HSE06 on r2SCAN geometries run on a-Ga-Zn-O (cation ratio Ga:Zn = 2:1), Ga atom (neighbours O at 1.83, 1.86 and 1.90 Å; H at 1.58 Å; nearest metal Ga at 3.10 Å; 1.58 Å from the defect) at an O vacancy holding two H (charge +2; as one H on metal and a hydroxyl; the missing O was bonded to 2 Ga and 2 Zn; nearest metals Ga at 1.7 Å, Ga at 2.3 Å, Zn at 2.4 Å, Zn at 2.5 Å and Ga at 3.5 Å) (remark: such values missed their lab check; a learned potential made the glass; the sign means little, as η is near 1) finished: ⁷¹Ga NMR quadrupolar coupling parameter C_Q = 22.2 MHz, asymmetry parameter η of the electric field gradient tensor = 0.89
LAK on r2SCAN geometries run on amorphous Ga2O3, Ga atom (with a share of the trapped electrons; neighbours O at 1.84, 1.88 and 1.95 Å; nearest metal Ga at 2.42 Å; 2.97 Å from the defect) at interstitial H (charge -1; as a hydroxyl; nearest metals Ga at 2.4 Å, Ga at 2.5 Å, Ga at 2.8 Å, Ga at 3.0 Å and Ga at 3.0 Å) (remark: such values missed their lab check; a learned potential made the glass; metals trap two of the electrons; includes a lasting rearrangement of the glass) finished: ⁷¹Ga NMR quadrupolar coupling parameter C_Q = -25.7 MHz, asymmetry parameter η of the electric field gradient tensor = 0.63
r2SCAN run on a-In-Ga-O (cation ratio In:Ga = 1:5), Ga atom (bonded to 4 O; to 5 O without the defect; 2.16 Å from the defect) at an O vacancy (charge 0; the missing O was bonded to 2 In and 2 Ga; nearest metals Ga at 1.0 Å, Ga at 2.2 Å, In at 2.2 Å, In at 2.8 Å and Ga at 3.2 Å) (remark: such values missed their lab check; a learned potential made the glass) finished: ⁷¹Ga NMR quadrupolar coupling parameter C_Q = 21.8 MHz, asymmetry parameter η of the electric field gradient tensor = 0.23
r2SCAN run on amorphous 1:3:2 indium-gallium-zinc oxide, Ga atom (bonded to 3 O and 1 H; to 4 O without the defect; 1.45 Å from the defect) at an O vacancy holding one H (charge -1; as H on metal; the missing O was bonded to 2 Ga and 1 Zn; nearest metals Ga at 1.5 Å, Ga at 1.6 Å, Zn at 2.0 Å, Ga at 3.5 Å and Zn at 3.5 Å) (remark: such values missed their lab check; a learned potential made the glass; metals trap two of the electrons, and in HSE06 such forms are almost never as stable as charge +1) finished: ⁷¹Ga NMR quadrupolar coupling parameter C_Q = -15.6 MHz, asymmetry parameter η of the electric field gradient tensor = 0.11
HSE06 on r2SCAN geometries run on a-Ga-Zn-O (cation ratio Ga:Zn = 1:2), Ga atom (bonded to 5 O; 3.76 Å from the defect) at an O vacancy (charge +2; the missing O was bonded to 4 Zn; nearest metals Zn at 1.9 Å, Zn at 2.1 Å, Zn at 2.4 Å, Zn at 3.0 Å and Zn at 3.3 Å) (remark: such values missed their lab check; a learned potential made the glass) finished: ⁷¹Ga NMR quadrupolar coupling parameter C_Q = 21.5 MHz
r2SCAN run on amorphous In-Ga-Zn oxide (In:Ga:Zn = 2:3:1), Ga atom (bonded to 5 O at 1.84 to 2.13 Å), defect-free, quenched sample 6 (remark: such values missed their lab check; a learned potential made the glass) finished: ⁷¹Ga NMR quadrupolar coupling parameter C_Q = 10.0 MHz, asymmetry parameter η of the electric field gradient tensor = 0.72
LAK on r2SCAN geometries run on amorphous In-Ga-Zn oxide (In:Ga:Zn = 1:4:1), Ga atom (bonded to 5 O; 3.82 Å from the defect) at an O vacancy holding one H (charge -1; as H on metal; the missing O was bonded to 1 In, 1 Ga and 1 Zn; nearest metals Ga at 1.5 Å, In at 1.8 Å, Zn at 2.3 Å, In at 3.4 Å and Ga at 3.6 Å) (remark: such values missed their lab check; a learned potential made the glass; metals trap two of the electrons, and in HSE06 such forms are almost never as stable as charge +1) finished: ⁷¹Ga NMR quadrupolar coupling parameter C_Q = -14.1 MHz
r2SCAN run on a-Ga-Zn-O (cation ratio Ga:Zn = 1:5), Ga atom (bonded to 4 O at 1.79 to 1.88 Å) (the lower in coupling of 2 such), non-defective cell, melt-quench realization 5 (remark: such values missed their lab check; a learned potential made the glass) finished: ⁷¹Ga NMR quadrupolar coupling parameter C_Q = -13.4 MHz, asymmetry parameter η of the electric field gradient tensor = 0.35
LAK on r2SCAN geometries run on a-Ga-Zn-O (cation ratio Ga:Zn = 5:1), Ga atom (bonded to 4 O; 3.08 Å from the defect) at an O vacancy (charge 0; the missing O was bonded to 3 Ga; nearest metals Ga at 1.2 Å, Ga at 1.7 Å, Ga at 2.6 Å, Ga at 3.1 Å and Ga at 3.1 Å) (remark: such values missed their lab check; a learned potential made the glass; includes a lasting rearrangement of the glass) finished: ⁷¹Ga NMR quadrupolar coupling parameter C_Q = -12.9 MHz
HSE06 on r2SCAN geometries run on a-In-Ga-O (cation ratio In:Ga = 1:2), Ga atom (bonded to 4 O; to 5 O without the defect; 2.11 Å from the defect) at an O vacancy (charge +2; the missing O was bonded to 3 Ga; nearest metals Ga at 1.8 Å, Ga at 2.1 Å, Ga at 2.8 Å, In at 3.1 Å and Ga at 3.5 Å) (remark: such values missed their lab check; a learned potential made the glass) finished: ⁷¹Ga NMR quadrupolar coupling parameter C_Q = -22.7 MHz
LAK on r2SCAN geometries run on a-In-Ga-O (cation ratio In:Ga = 1:1), Ga atom (bonded to 4 O; 3.96 Å from the defect) at an O vacancy holding one H (charge +1; as H on metal; the missing O was bonded to 1 In and 2 Ga; nearest metals Ga at 1.6 Å, In at 2.2 Å, Ga at 2.8 Å, In at 3.4 Å and Ga at 3.6 Å) (remark: such values missed their lab check; a learned potential made the glass; includes a lasting rearrangement of the glass) finished: ⁷¹Ga NMR quadrupolar coupling parameter C_Q = -11.9 MHz
LAK on r2SCAN geometries run on amorphous 1:2:1 indium-gallium-zinc oxide, Ga atom (with a share of the trapped electrons; neighbours O at 1.87, 1.88 and 1.88 Å; nearest metal Ga at 2.40 Å; 2.48 Å from the defect) at an O vacancy holding one H (charge -1; as H on metal; the missing O was bonded to 1 In and 2 Ga; nearest metals Ga at 1.7 Å, Ga at 2.1 Å, Ga at 2.5 Å, In at 3.2 Å and In at 3.4 Å) (remark: such values missed their lab check; a learned potential made the glass; metals trap two of the electrons, and in HSE06 such forms are almost never as stable as charge +1; includes a lasting rearrangement of the glass) finished: ⁷¹Ga NMR quadrupolar coupling parameter C_Q = -15.5 MHz, asymmetry parameter η of the electric field gradient tensor = 0.68
r2SCAN run on amorphous 1:1:2 indium-gallium-zinc oxide, Ga atom (bonded to 5 O; 3.56 Å from the defect) at interstitial H (charge -1; as H on metal; nearest metals Zn at 1.7 Å, Ga at 1.7 Å, Zn at 2.6 Å, Ga at 3.2 Å and In at 3.3 Å) (remark: such values missed their lab check; a learned potential made the glass; usually not the lowest form at this charge; includes a lasting rearrangement of the glass) finished: ⁷¹Ga NMR quadrupolar coupling parameter C_Q = -3.8 MHz, asymmetry parameter η of the electric field gradient tensor = 0.81
r2SCAN run on a-In-Ga-O (cation ratio In:Ga = 2:1), Ga atom (bonded to 5 O at 1.83 to 2.09 Å), non-defective cell, melt-quench realization 4 (remark: such values missed their lab check; a learned potential made the glass) finished: ⁷¹Ga NMR quadrupolar coupling parameter C_Q = 12.8 MHz, asymmetry parameter η of the electric field gradient tensor = 0.74
r2SCAN run on InGaZnO4 in the amorphous phase, Ga atom (bonded to 4 O; 3.81 Å from the defect) at an O vacancy with one H 3.5 Å away (charge -1; as H on metal; the missing O was bonded to 3 In and 1 Ga; the metals nearest to the vacant site are In at 1.6 Å, In at 1.8 Å, In at 2.2 Å, Zn at 3.5 Å and Ga at 3.6 Å) (remark: such values missed their lab check; a learned potential made the glass; metals trap two of the electrons, and in HSE06 such forms are almost never as stable as charge +1; the sign means little, as η is near 1) finished: ⁷¹Ga NMR quadrupolar coupling parameter C_Q = -14.9 MHz, asymmetry parameter η of the electric field gradient tensor = 0.90
LAK on r2SCAN geometries run on amorphous Ga-Zn oxide (Ga:Zn = 1:1), Ga atom (bonded to 4 O; 2.71 Å from the defect) at interstitial H (charge +1; as a hydroxyl; nearest metals Zn at 2.4 Å, Zn at 2.4 Å, Zn at 2.6 Å, Ga at 2.7 Å and Zn at 2.7 Å) (remark: such values missed their lab check; a learned potential made the glass; includes a lasting rearrangement of the glass) finished: ⁷¹Ga NMR quadrupolar coupling parameter C_Q = 9.4 MHz